formula  case  functional  mean bond distance of the stretching bonds [Å]  axial component of the bond's Cartesian interatomic force constant [eV/Å²]
α-cristobalite SiO2(101) with a single-silanol density of 4.9 nm⁻²  band of the O-H stretch of OH bonded to Si (one mode per cell) at the reacting site before the step O-SiMe3* + SiCl4 → O-SiCl3* + SiMe3Cl (earlier: SiMe3(NMe2) binds at O-H and loses NMe2 as HNMe2), lateral cell size 1.6 nm²  r²SCAN+rVV10  0.963  48.9